Compound & Case & Functional & Remark & Energy change on ligand uptake [eV] \\
\hline
AlOF (amorphous) & reaction Al(C2H5)2* + F* + Zn(C2H5)2(g) → Al(C2H5)3* + ZnF(C2H5)(g) at a top Al atom (originally bonded to 4 F and 2 O), in a rebuilt form of the surface, 1.39 nm² cell & HSE06-D3(BJ)//r²SCAN+rVV10 & not checked against measurements; a state may be metastable; one site of one small amorphous model & 3.05 \\